{"formula": "a-InGaZnO₄ obtained at a quenching rate of 3 K ps⁻¹", "case": "In atom (bonded to 5 O at 2.02 to 2.26 Å) (the higher in coupling of 2 such), sample 5, generated by quenching, no defect introduced", "xc": "r²SCAN", "remark": "such values missed their lab check, which had only other elements; a learned potential made the glass; the sign means little, as η is near 1", "quadrupole coupling C_Q of ¹¹⁵In [MHz]": 193, "field-gradient asymmetry η": 0.96}